{"compound": "TiCs2F6", "space_group": "P-3m1", "method": "r²SCAN", "quadrupole coupling size (Ti) [MHz]": 6.85, "highest NQR line (Ti) [MHz]": 1.47, "field gradient Vzz (F) [×10²¹ V/m²]": 4.54, "field gradient's asymmetry (F)": 0.14}
{"compound": "C19H10AuClF4NPS", "space_group": "P-1", "method": "r²SCAN+rVV10", "quadrupole coupling size (Cl) [MHz]": 30.6, "highest NQR line (Cl) [MHz]": 15.3}
{"compound": "C12H10Cl2HgN2O4", "space_group": "P-1", "method": "r²SCAN+rVV10", "quadrupole coupling size (Cl) [MHz]": 16.6, "highest NQR line (Cl) [MHz]": 8.50}
{"compound": "La2Zn4AlGe3", "space_group": "P-4m2", "method": "r²SCAN", "quadrupole coupling size (Al) [MHz]": 11.0, "highest NQR line (Al) [MHz]": 3.31}
{"compound": "AuMoV", "space_group": "C2/m", "method": "r²SCAN", "quadrupole coupling size (Mo) [MHz]": 0.852, "highest NQR line (Mo) [MHz]": 0.246}
{"compound": "Ba2AsTe5", "space_group": "Cm", "method": "r²SCAN+rVV10", "quadrupole coupling size (As) [MHz]": 68.2, "highest NQR line (As) [MHz]": 34.1}
{"compound": "AuScLa", "space_group": "P4/nmm", "method": "r²SCAN", "quadrupole coupling size (Sc) [MHz]": 7.96, "highest NQR line (Sc) [MHz]": 1.71}
{"compound": "Pd2ZnSi2", "space_group": "C2/m", "method": "r²SCAN", "quadrupole coupling size (Zn) [MHz]": 29.6, "highest NQR line (Zn) [MHz]": 8.72, "field gradient Vzz (Si) [×10²¹ V/m²]": 2.29, "field gradient's asymmetry (Si)": 0.52}